Task: estimate the r2SCAN+rVV10 result for AgBiCl4 (C2/c, monoclinic).
Answer: occupied Cl 3p band center relative to the valence band maximum -2.54 eV

Task: estimate the r2SCAN+rVV10 result for K2PaTe3 (C2/m, monoclinic).
Answer: occupied Te 5s band center relative to the valence band maximum -10.59 eV, number of electrons in occupied 5p states per Te atom 4.7 and occupied Te 5p band center relative to the valence band maximum -2.16 eV